Calculations on Zr4Al3C6 [P63/mmc] (at 2.5 GPa) with DFT (PBEsol) yield a density of states within about 0.4 eV of the Fermi level of 0.096 states/eV per atom.